Calculated properties

Formula, Space group, Case, Functional, Remark, CBM depth below vacuum [eV]
BaN₃Cl(010) surface, "P2₁/m, monoclinic", film 4.4 angstroms in thickness, r2SCAN, -, 1.77
SrCaCr₂O₈(100) surface, "I4̄m2, tetragonal", film 7.4 angstroms in thickness, PBEsol+U, -, 4.24
MnGe₄Se₅, -, "slab cut parallel to the (100) plane, ≈9 Å thick, Ge → Sn substitution at the outermost Ge sites", PBEsol, -, 3.54
ordered Mg₀.₅Hg₀.₅I, -, "slab cut parallel to the (112̄0) plane, ~8 Å thick, indexed on the ordered crystal's axes, outermost I replaced by Cl", r2SCAN+D3(BJ), -, 2.89
InSb₃S₆, "Cmc2₁, orthorhombic", "isolated sheet, number of layers: 2", HSE06+D3, -, 4.19
Ag3BrI2, Imm2, "(010) surface, 13.5 Å film", PBEsol, -, 4.33
BiIn₃S₆(010) surface, "P2₁/m, monoclinic", film 3.9 angstroms in thickness, PBEsol, -, 4.34
YAlO₃, -, "slab cut parallel to the (010) plane, ~11 Å thick, indexed on the ordered crystal's axes, outermost O replaced by Se", optB86b-vdW, -, 4.63
CdZn₃S₃Te(010) surface, "Cm, monoclinic", film 9.9 angstroms in thickness, HSE12s, -, 3.39
InGaSeTe, "P6₃mc, hexagonal", "isolated sheet, number of layers: 2", r2SCAN+rVV10, doubtful, 4.49
HgPb₂Br₄(001) surface, "C2/m, monoclinic", film 14.4 angstroms in thickness, HSE12s, -, 4.17
InAlSe3, -, sheet, SCAN, doubtful, 5.02
MgSnGe2O6, C2/c, "(001) surface, 5.4 Å film", LDA, -, 3.26
ZrSn4S2Se8, Cm, "sheet, 2 layers", r2SCAN+D3(BJ), -, 5.66
ordered Hf₀.₅Ti₀.₅Se₂, "C2/m, monoclinic", "isolated sheet, 1L", r2SCAN+rVV10, -, 5.40
Cd₄HgS₄Se(010) surface, "Cm, monoclinic", film 4.2 angstroms in thickness, PBEsol, -, 3.96
antifluorite Mg2Ge, Fm-3m, "(111) surface, 11.0 Å film", PBEsol, -, 2.86
Ag₃PTe₄(100) surface, "Pmn2₁, orthorhombic", film 17.3 angstroms in thickness, LDA, -, 4.26
Cs₂CaClI₃(010) surface, "Immm, orthorhombic", film 6.0 angstroms in thickness, HSEsol, -, 1.47
Ac2SiBr2, P-3m1, "sheet, 2 layers", HSE06+D3(BJ), -, 4.01
CsIBr₂(101̄0) surface, "R3̄m, rhombohedral", film 7.4 angstroms in thickness, HSE06, -, 3.68
YAuO(100) surface, "P4/nmm, tetragonal", film 7.6 angstroms in thickness, r2SCAN, -, 3.13
C3NH5Br, P-1, "sheet, 2 layers", HSE06+D3, -, 2.59
ZrTiSnS₆, "R3, rhombohedral", "isolated sheet, 1L", HSE06+D3(BJ), -, 5.82